- PdIn in C2/m: LDA electronic DOS in a window of about ±0.4 eV centered on the Fermi energy 0.371 states/eV per atom
- Sc3CuAl2, thin film exposing the (101) face, film thickness ~12 Å, {310}-oriented with respect to the parent cubic axes, In in place of the outermost Al: HSEsol calculated E_g 0.00 eV
- Cu2RhSe4 in #10, (001) slab, 17.1 Å thick film: HSEsol work function 5.48 eV
- Cs2In2As2O in C2/m, (010) surface, 8.7 Å film: HSE06 calculated E_g (direct) 1.531 eV
- Ti4AlCN2 in #194, Pb_Al defect, 12.5% Pb substitution: r2SCAN electronic DOS in a window of about ±0.4 eV centered on the Fermi energy 0.380 states/eV per atom
- MgAg2Cu in #139: PBEsol lowest Γ-point phonon frequency excluding acoustic modes (imaginary reported as negative) 92.68 1/cm
- CrIr2Rh in #119, neutral V_Ir defect (site 1 of 2), 32-site supercell: LDA electronic DOS in a window of about ±0.4 eV centered on the Fermi energy 1.020 states/eV per atom, spin polarization around the Fermi energy 15.81 %, largest atomic spin magnetic moment 1.303 Bohr magnetons
- La2ScInO6 in #14, (010) slab, 5.7 Å thick film: LDA IP 5.23 eV
- MgPt2Al in #123, (110) slab, 10.2 Å thick film: r2SCAN surface formation energy 1.56 J/m^2
- Co2Al2Si in #164: r²SCAN+rVV10 electronic DOS in a window of about ±0.4 eV centered on the Fermi energy 0.558 states/eV per atom
- beryllium nitride, thin film exposing the (10-10) face, approximately 7 Å thick, with Zn on the outermost Be sites: HSE06 calculated E_g 2.64 eV
- TaWMo2Ge4Si4 in #44: r2SCAN mean atomic volume 14.5 Å³ per atom
- BaMnP in #129, (100) slab, 7.5 Å thick film: HSE06 electronic DOS in a window of about ±0.2 eV centered on the Fermi energy 0.344 states/eV per atom, spin polarization around the Fermi energy -39.26 %, largest atomic spin magnetic moment 3.308 Bohr magnetons
- Zr5C2N3 in #139, (110) slab, 4.6 Å thick film: LDA calculated E_g 0.00 eV
- Hf2Zr2NbN5 in #107, (110) slab, 6.7 Å thick film: r2SCAN work function 2.17 eV
- Hf2TiNi4Si4 in Immm: LDA electronic DOS in a window of about ±0.4 eV centered on the Fermi energy 0.437 states/eV per atom